Calculated properties

formula  case  functional  remark  Fermi level, counted upwards from the conduction band minimum, at which the ion takes two electrons and parts into a neutral O vacancy and a distant ion (charge +1) [eV]
Cl on O's site in amorphous In-Ga-Zn oxide (In:Ga:Zn = 1:3:2)  at an O site originally bonded to Ga at 1.85 Å, In at 2.06 Å, In at 2.12 Å, Zn at 2.47 Å  r2SCAN  a learned potential made the glass; not checked against measurements; one site in one model  -0.10